Computed values

Calculations on tetragonal Ti$_{3}$In$_{4}$ (P4/mbm, tetragonal) with r2SCAN yield a net transport spin polarization along the majority-spin direction of 0.0 %, a lowest Drude plasma frequency in any crystal direction of 1.02 eV, a maximum plasma frequency over all directions of 3.03 eV, a ρλ of 42.6 10⁻¹⁶ Ω m², a ρλ along the best axis of 19.5 10⁻¹⁶ Ω m² and a resistivity × electron MFP, worst axis of 104.2 10⁻¹⁶ Ω m².
With r2SCAN+rVV10, we obtain for SbSiTe₃ (R3̄, rhombohedral) a calculated Kane energy parameter of the lowest vertical band-to-band transition of 0.87 eV and a calculated offset of the absorption edge above E$_{g}$ of 0.29 eV.